formula, space group, functional, local orbital moment on Fe for spin quantisation along the a axis [μB], local orbital moment on Rh for spin quantisation along the a axis [μB], local orbital moment on Au for spin quantisation along the a axis [μB]
Fe4RhAu, F-43m, r²SCAN+SOC, 0.038, 0.029, 0.049